{"formula": "Au₂InGe", "sg": "R3̄m, No. 166", "xc": "r²SCAN", "Vzz at the Au nucleus [×10²¹ V/m²]": 5.13, "asymmetry parameter of the electric field gradient at Au": 0.00, "Au quadrupolar coupling magnitude [MHz]": 67.8, "maximum gold nuclear quadrupole resonance (NQR) frequency [MHz]": 33.9}
{"formula": "Cr2MnPd9", "sg": "P4/mmm", "xc": "r2SCAN + spin-orbit coupling", "orbital magnetic moment of chromium with spins along c [μ_B]": 0.020, "orbital magnetic moment of manganese with spins along c [μ_B]": 0.016, "Cr orbital magnetic moment (spin quantization axis along [110]) [μ_B]": 0.019, "Mn orbital magnetic moment (spin quantization axis along [110]) [μ_B]": 0.015}
{"formula": "Sr₃Te₂S", "sg": "P3̄m1, No. 164", "xc": "HSE06 + spin-orbit coupling", "intrinsic carrier concentration at 900 K [cm^-3]": 1.1e+14}
{"formula": "Sr₂RhO₃", "sg": "Immm, No. 71", "xc": "r2SCAN shifted to the HSE06 gap", "real part of the complex refractive index at 589 nm": 1.99}
{"formula": "La₂AuGa₁₀", "sg": "I4/mmm, No. 139", "xc": "r²SCAN", "Vzz at the Au nucleus [×10²¹ V/m²]": 4.38, "asymmetry parameter of the electric field gradient at Au": 0.00}
{"formula": "Y2ScNi9", "sg": "R-3m", "xc": "r2SCAN + spin-orbit coupling", "magnetocrystalline anisotropy K [MJ/m³]": -0.30, "magnetocrystalline anisotropy (MCA) [meV per magnetic atom]": -0.039}
{"formula": "BaB2Se6", "sg": "Cmce", "xc": "r2SCAN + spin-orbit coupling", "intrinsic carrier concentration at 900 K [cm^-3]": 6.4e+14}
{"formula": "spinel Mg₂GeO₄", "case": "neutral Ge vacancy defect (Vac_Ge), Ge-rich", "xc": "r²SCAN", "E_f [eV]": 11.6}
{"formula": "Ca5AuZn2", "sg": "I4/mcm", "case": "197Au Mössbauer spectrum", "xc": "r²SCAN", "Au quadrupole splitting [mm/s]": -1.27, "Vzz at the Au nucleus [×10²¹ V/m²]": -12.0, "asymmetry parameter of the electric field gradient at Au": 0.00}
{"formula": "PtCu5Zn6", "sg": "Cmmm", "xc": "r²SCAN", "Vzz at the Pt nucleus [×10²¹ V/m²]": -4.12, "asymmetry parameter of the electric field gradient at Pt": 0.56}
{"formula": "La₂(SeO₃)₃", "sg": "Pnma, No. 62", "case": "Ca-for-La substitution (Ca_La), in the growth that favours it most", "xc": "r2SCAN with HSE06 band edges", "defect formation energy E^f for a mid-gap Fermi level [eV]": -0.06}
{"formula": "Sc₃AuCN", "sg": "P3̄m1, No. 164", "xc": "r²SCAN", "ρλ along the worst axis [×10⁻¹⁶ Ω m²]": 578}
{"formula": "Ba₃Te₂Se", "sg": "P3̄m1, No. 164", "xc": "HSE06 + spin-orbit coupling", "thermoelectric power of the undoped crystal parallel to the a axis at 900 K [μV/K]": -439, "undoped thermopower at 900 K with ∇T along c [μV/K]": -720}
{"formula": "P63/mmc BN(0001) on Pn-3m SiC2N4(111)", "xc": "r2SCAN+rVV10", "work of separation W_sep [J m⁻²]": 0.24}
{"formula": "Y₂RuIrZn", "sg": "Imm2, No. 44", "xc": "r²SCAN", "Vzz at the Ir nucleus [×10²¹ V/m²]": -27.6, "asymmetry parameter of the electric field gradient at Ir": 0.54, "Ir quadrupolar coupling magnitude [MHz]": 546, "maximum iridium nuclear quadrupole resonance (NQR) frequency [MHz]": 286}
{"formula": "Cu2ZnGeSe2S2", "sg": "Fmm2", "xc": "r2SCAN + spin-orbit coupling", "remark": "The undoped crystal's own electrons and holes change the coefficient by 10 μV/K or more up to 10¹⁸ per cm³ at 600 K and up to 10¹⁹ at 900 K, and the second set's often at heavier doping and lower temperature too. Those values, of which some even have their sign reversed, hang on the gap, and on giving electrons and holes the same relaxation time. r2SCAN usually makes a gap too narrow. HSE06 gives these bands a gap of 1.13 eV", "thermoelectric power of the undoped crystal parallel to the a axis at 300 K [μV/K]": -147}